formula, symmetry, case, functional, remark, result
formation of W(OH)(SH)Cl4 from WOCl4 and H2S via gas-phase addition, -, -, PW6B95-D3(BJ)//ωB97X-D3(BJ), not checked against measurements, enthalpy barrier at 298 K with respect to the free reactants on the singlet potential energy surface 101.2 kJ mol⁻¹
amorphous InGaZnO_x (In/Ga/Zn molar ratio 5/1/3), -, "O atom (bonded to 1 In, 1 Ga and 1 Zn; 3.93 Å from the defect) at interstitial H (charge -1; as H on metal; nearest metals Zn at 1.7 Å, In at 1.9 Å, Zn at 2.6 Å, In at 3.2 Å and In at 3.3 Å)", LAK on r2SCAN geometries, such values missed their lab check; a learned potential made the glass; usually not the lowest form at this charge; includes a lasting rearrangement of the glass, electric quadrupole coupling constant C_Q of the O-17 nucleus 4.07 MHz
wurtzite GaN, P63mc, "Mn on Ga's site next to S on N's site, charge +1, spin 2, about Cs symmetry, nucleus: Ga with 4 N at 1.94 to 1.98 Å, 3.13 Å from the atom with the most spin, mean of 2 alike", r2SCAN on HSE06 geometries, the isotropic part lacks core polarization; in a test radical the isotropic part was over 25% off the all-electron value, isotropic hyperfine parameter a(⁶⁹Ga) 13.5 MHz; anisotropic part (A∥ − a_iso)/2 of the ⁶⁹Ga hyperfine interaction 0.62 MHz
ordered Hf0.5Zr0.5O2, #7, "W_Hf–O_i center, polar orthorhombic phase, Hf and Zr in alternate (001) planes, charge -1, spin 1/2, about C1 symmetry, nucleus: W with 7 O at 1.85 to 2.24 Å, part of the defect and with the most spin", HSE, -, spin density integrated over the atom's Voronoi cell 0.768 electrons; l = 0 projected spin population in the atom's PAW sphere 0.046 electrons; p-orbital spin population in the atom's PAW sphere 0.003 electrons; d-projected spin magnetization within the atom's PAW sphere 0.745 electrons
gas-phase conversion of SiI3CH3 to SiI4 via protonolysis by HI with release of CH4, -, -, PW6B95-D3(BJ)//ωB97X-D3(BJ), the same calculation in ωB97M-V missed its lab check on activation energies, enthalpy barrier at 298 K with respect to the free reactants on the singlet potential energy surface 200.8 kJ mol⁻¹
an O vacancy holding one H in amorphous In-Mg oxide (In:Mg = 5:1), -, -, HSE, a learned potential made the glass; not checked against measurements, "SD over sites of the vacancy-filling reaction energy per H atom, H2 gas as source, charge 0 before and +1 after filling, EF = E_CBM 0.24 eV; SD over sites of the vacancy-filling reaction energy per H atom, H2 gas as source, charge +2 before and +1 after filling, EF = E_CBM 0.47 eV"
ferroelectric orthorhombic HfO2, -, "F_O–Si_Hf center, charge 0, spin 1/2, on the O site with 3 Hf at a mean 2.10 Å, about C1 symmetry, nucleus: Hf with 7 O at 2.02 to 2.26 Å, 3.39 Å from the atom with the most spin", PBEsol on HSE06 geometries, this charge is never the stable one; the electron may be partly the host's own; the isotropic part lacks core polarization, isotropic hyperfine coupling constant of ¹⁷⁷Hf 17.7 MHz; ¹⁷⁷Hf dipolar HFC A_dip (A∥ = A_iso + 2A_dip) 1.07 MHz
(101) surface of α-cristobalite SiO2 with 4.9 NH2 groups per nm², -, "band of the Si-N stretch of NH2 bonded to Si (3 modes per cell) at the reacting site before the step N-H* + Hf(NEtMe)4 → N-Hf(NEtMe)3* + HNEtMe, lateral cell size 1.6 nm²", r2SCAN+rVV10, one of several forms of this termination, "bond length averaged over the stretching bonds 1.707 Å; interatomic force constant along the bond axis, from the Cartesian Hessian 22.6 eV/Å²"